Computed values

ordered Hf₀.₅Ti₀.₅C (Pmmn) by HISS+SOC => calculated bandgap energy 0.0 eV
Sr2HfZrO6 (I4/m) by MS2 => calculated bandgap energy 4.2 eV
lanthanum bismuth indium oxide LaBiIn₂O₆ (Pmn2₁) by hybrid DFT (HSE06) => calculated bandgap energy 4.0 eV
In-Cu-Sn compound In₂Cu₂Sn (C2/c) by DFT (r2SCAN) => calculated bandgap energy 0.0 eV
Ti-Zn-Al compound Ti₅Zn₄Al (P4/mmm), (110)-oriented surface, thickness t = 5.9 Å by hybrid DFT (HSE06) => calculated bandgap energy 0.0 eV
VSnS4 (Pmn21), sheet, 1 layer by HSE06+D3(BJ) => calculated bandgap energy 0.3 eV
barium yttrium sulfide Ba₂YS₃, thin film exposing the (010) face, approximately 13 Å thick, indexed in the ordered unit cell, with Te on the outermost S sites by SOGGA => calculated bandgap energy 0.0 eV
Zr₆N₅O (C2/m) by DFT (PBEsol) => calculated bandgap energy 0.0 eV
Pd-Au-Cu compound Pd₂AuCu₃ (P4/mmm), (110)-oriented surface, thickness t = 8.6 Å by r²SCAN+rVV10 => calculated bandgap energy 0.0 eV
Mn-Fe-Ni compound MnFe₃Ni (R3m) by hybrid DFT (HSE06) => calculated bandgap energy 0.0 eV
Ta3V2C5 (I4/mmm), (110) surface, 8.7 Å film by optPBE-vdW => calculated bandgap energy 0.0 eV
LuAlH₅F (I4mm) by hybrid DFT (HSE06) => calculated bandgap energy 3.9 eV
Rb2ZrBr6 (Fm-3m), (111) surface, 6.1 Å film by hybrid DFT (HSE06) => calculated bandgap energy 4.1 eV
Pu-Ta-Rh compound PuTa₂Rh₉ (P3̄m1) by DFT (r2SCAN) => calculated bandgap energy 0.0 eV
Zr2TiN (Immm), (100) surface, 4.9 Å film by hybrid DFT (HSE06) => calculated bandgap energy 0.0 eV
magnesium tin selenide Mg₃SnSe₄ (I4̄2m) by hybrid DFT (HSE06) => calculated bandgap energy 1.7 eV
Ga₂Al₂N₃P (Cmm2) by hybrid DFT (HSE06) => calculated bandgap energy 0.9 eV
strontium lanthanum tin oxide SrLa₂SnO₆ (R3) by DFT (PBEsol) => calculated bandgap energy 3.6 eV
hafnium zirconium tin sulfide Hf₂ZrSnS₈ (C2/m), 2D form, 3-layer stack by rVV10 => calculated bandgap energy 0.7 eV
Sc₂GeN (P6₃/mmc), (112̄0)-oriented surface, thickness t = 8.0 Å by DFT (PBEsol) => calculated bandgap energy 0.0 eV
Ti-Ir-Ga compound Ti₅IrGa₂ (I4/mmm), (100)-oriented surface, thickness t = 9.0 Å by hybrid DFT (HSE06) => calculated bandgap energy 0.0 eV
Ti₃Pd₂PtGe₂Si (Amm2) by hybrid DFT (HSE06) => calculated bandgap energy 0.0 eV
Ba2Au5Ga, (100) film, about 10 Å thick (on the ordered crystal's own axes) by DFT (PBEsol) => calculated bandgap energy 0.0 eV
Al₄PAs₂Sb (I4̄2m), (100)-oriented surface, thickness t = 11.5 Å by hybrid DFT (HSE06) => calculated bandgap energy 0.9 eV